DFT results

Within transition-state theory on ωB97M-V//r2SCAN+rVV10, a full inhibitor layer of pyridine (bound by pyridine → pyridine*) on OH-terminated amorphous SiO$_2$ (4.1 OH nm⁻²) (1.45 nm² cell, 2.1 molecules per nm²) (remark: r2SCAN+rVV10 missed its lab check on layers' densities and losses; one more molecule would fit; one patch of a glass that a learned potential made; the slab has a lower form; this layer may not form) is found to have a common logarithm of k$_{des}$ in s⁻¹ for the molecularly adsorbed species leaving intact at 150 °C of 8.5, a common logarithm of k$_{des}$ in s⁻¹ for the molecularly adsorbed species leaving intact at 250 °C of 10.1, a common logarithm of k$_{des}$ in s⁻¹ for the molecularly adsorbed species leaving intact at 350 °C of 11.2 and a common logarithm of k$_{des}$ in s⁻¹ for the molecularly adsorbed species leaving intact at 450 °C of 11.9.

Within HSE06 on r2SCAN+rVV10 geometries, yttrium- and silicon-doped Pca2_1 ZrO$_2$ with the two dopants on 6.25% and 3.12% of the cation sites respectively and 1.56% of the O sites vacant for charge compensation (stress-free, one quasi-random Zr29Y2SiO63 cell, lowest unconstrained path found for polarization reversal in 32 formula units) is found to have a calculated band gap E$_g$ (at the transition state) of 5.09 eV.

Within PBEsol, Ru at the Σ11 (113)[1-10] symmetric tilt grain boundary in fcc Ir (one solute atom per 0.86 nm²) (remark: the same calculation in r2SCAN missed its lab check) is found to have an energy change on moving the solute from a substitutional site in bulk Ir to the most stable segregation site of -0.01 eV.

aqueous-phase scission of the indium–phosphorus bond in InCl$_2$(H$_2$O)-PH$_2$ (a molecular model for InP) by H$_3$PO$_4$ (3 further explicit waters, etchant at 1 mol/L, a path on which the metal first binds the new group) was studied in r2SCAN-D4/SMD//B3LYP-D4 (remark: this method missed its lab check; includes the metal's uptake of water; the metal may hold too few waters), where its relative Gibbs energy of the pre-reactive complex (25 °C, separated reactants as zero) equals 11.1 kJ/mol, its G$_{rel}$ of the 1st TS (forming In–O bond, 25 °C, zero at separated reactants) equals 23.9 kJ/mol, its G(first intermediate) − G(separated reactants) at 25 °C (intermediate with the bond intact and a new non-water group on the metal) equals -12.8 kJ/mol, its relative Gibbs energy of TS2 (2 H transfers, 25 °C, separated reactants = 0) equals 35.3 kJ/mol, its Gibbs free energy of the second intermediate (bond intact, new non-water ligand on the metal) relative to the separated reactants at 25 °C equals -17.2 kJ/mol and its Gibbs free energy of TS3 (In-P bond cleavage) relative to the separated reactants at 25 °C equals 10.5 kJ/mol.

Within ωB97M-V//r2SCAN+rVV10, tricarbonyl(trimethylenemethane)ruthenium adsorbed on a full inhibitor layer of butylphosphonic acid (bound by BuPO3H2 + OH* → PC4H10O3* + H2O; 5.4 per nm²), less one molecule per cell, on OH-terminated amorphous Al$_2$O$_3$ (7.2 OH nm⁻²) (1.11 nm² cell) (remark: not checked against measurements; one patch of a glass that a learned potential made; the reference layer relaxed to a lower form; the slab has a lower form) is found to have an energy change on adsorption of the intact molecule (negative if bound) of -0.65 eV.

HfO$_2$ (polar orthorhombic, No. 29) doped with Sc and Nb on 12.5% and 12.5% of the cation sites respectively (stress-free, one quasi-random Hf24Sc4Nb4O64 cell, single domain, axis 1 the long one and 3 along the polarization as counted from fluorite) was studied in r2SCAN (remark: not checked against measurements), where its e33 equals -1.36 C/m2, its e31 equals -2.45 C/m2, its e32 equals -1.75 C/m2, its e15 equals -0.43 C/m2 and its e24 equals 0.68 C/m2.

Within r2SCAN, antipolar orthorhombic (Pbca) Hf0.5Zr0.5O2 with Sc on 3.12% of the cation sites and Ta on 3.12% of the cation sites (stress-free, one quasi-random Hf15Zr15ScTaO64 cell) (remark: not checked against measurements) is found to have an energy relative to the polar orthorhombic Pca2_1 phase of -12.8 meV per formula unit.

Within HSE06, Sc in an interstitial position in elemental silicon-I (net spin 1 μB at charge +2 and 2 μB at charge +1) (remark: the spin is unsure; such barriers missed their lab check, and real ones can be far lower) is found to have a Marcus barrier for electron capture in charge state +2 of 1.16 eV and a hole capture barrier from Marcus theory (initial charge state +1) of 1.01 eV.